{"formula": "CaMnSi", "sg": "P4/nmm", "case": "(100) surface, 3.9 Å film", "xc": "DFT-LDA", "density of states within about 0.2 eV of the Fermi level [states/eV per atom]": 0.928, "spin polarisation near the Fermi level [%]": -21.69, "largest spin moment on one atom [μB]": 3.521}
{"formula": "LaCu2In", "sg": "Fm-3m", "case": "(110) surface, 9.6 Å film", "xc": "PBE+D4", "density of states within about 0.2 eV of the Fermi level [states/eV per atom]": 0.707}
{"formula": "Ru₂FePb", "sg": "Fm3̄m, no. 225", "xc": "r2SCAN meta-GGA", "remark": "doubtful", "density of states within about 0.2 eV of the Fermi level [states/eV per atom]": 0.489, "spin polarisation near the Fermi level [%]": -1.51}
{"formula": "hcp Pb", "sg": "P63/mmc", "xc": "optB88-vdW", "density of states within about 0.2 eV of the Fermi level [states/eV per atom]": 0.600, "mean Fermi velocity [10⁵ m/s]": 9.768}